crystal	space group	system	method	remark	result
Cs2 F6 K1 Ti1	Fm3̄m	-2.25% biaxial strain in the (111) plane, other dimensions held	DFT (r2SCAN)	doubtful: the cells may be in different spin or electronic states, so their differences needn't come from the stated change	density of states within about 0.2 eV of the Fermi level 0.557 states/eV per atom; energy relative to the unstrained cell -1.901 meV/atom
Co1 Ni1 P4 W2	P3̄m1	at 4.5 GPa	DFT (LDA)	-	density of states within about 0.2 eV of the Fermi level 0.301 states/eV per atom
Cd4HgO5	I4/m	-	MS-PBEl	-	density of states within about 0.2 eV of the Fermi level 0.143 states/eV per atom
Mo3 Pt2 W3	P4̄m2	-1.2% biaxial strain in the (001) plane	LAK	-	density of states within about 0.2 eV of the Fermi level 0.690 states/eV per atom
MgLa3N	Pmmm	-2% biaxial strain in the (010) plane	v2-sregTM	-	density of states within about 0.2 eV of the Fermi level 1.037 states/eV per atom
Ag1 Pt2 Ru3	Cm	-1% biaxial strain in the (001) plane	MS0	-	density of states within about 0.2 eV of the Fermi level 1.021 states/eV per atom
Au4 Bi3 Ga3	P3m1	+1% biaxial strain in the (0001) plane, other dimensions held	DFT (r2SCAN)	-	density of states within about 0.2 eV of the Fermi level 0.393 states/eV per atom; energy relative to the unstrained cell 2.404 meV/atom; mean in-plane stress, positive in tension 1.621 GPa
IrPd	I41/amd	on the lattice of IrNi	DFT (r2SCAN)	-	density of states within about 0.2 eV of the Fermi level 0.827 states/eV per atom; mean Fermi velocity 5.165 10⁵ m/s; shear modulus (Hill average) 221.0 GPa; Young's modulus (Hill average) 588.8 GPa; elastic constant C11 787.9 GPa; elastic constant C12 531.6 GPa
C1 Ge5 Si4	Imm2	+1.5% biaxial strain in the (001) plane	GFN1-xTB (tight binding)	-	density of states within about 0.2 eV of the Fermi level 0.061 states/eV per atom
Mo4 Nb5 W1	P4/mmm	-	hybrid DFT (HSE06)	-	density of states within about 0.2 eV of the Fermi level 0.552 states/eV per atom; shear modulus (Hill average) 74.07 GPa; Young's modulus (Hill average) 201.5 GPa; elastic constant C11 412.0 GPa; elastic constant C12 160.0 GPa; elastic constant C13 150.9 GPa
Cr1 Sc1 W4	Cm	at 3 GPa	r2SCAN+rVV10	-	density of states within about 0.2 eV of the Fermi level 0.667 states/eV per atom
rhombohedral LaNiO₃	-	-1.2% uniaxial strain along [1-100]	DFT (LDA)	doubtful: the average over energy may be far from the value at the Fermi level itself, and can even change the other way	density of states within about 0.2 eV of the Fermi level 0.412 states/eV per atom